Calculated properties

* monoclinic TiPd₄Zn₃ (P2₁/m, monoclinic), (0 0 1) face, slab: large: RPBE DFT (RPBE) adsorption energy for O* 0.98 eV, *CO adsorption energy ΔE from RPBE -0.64 eV, RPBE ΔΔE_ads (O − CO) 1.62 eV
* Ta3Ru12Ga10Ge (Amm2), (001) surface: the study of adsorption in HSE06 (starting from r²SCAN's structures) (remark: on one of two sides that nearly tie) DFT-HSE06 adsorption energy of atomic hydrogen -0.29 eV, ΔE_ads(H) − ΔE_ads(CO) (HSE06) 0.11 eV
* tetragonal CdSiTe₃ (I4̄2d, tetragonal): r²SCAN+rVV10 ΔHf -0.23 eV/atom
* Sc5AgPb3 (P63/mcm), (11-22) surface: r²SCAN WF 3.80 eV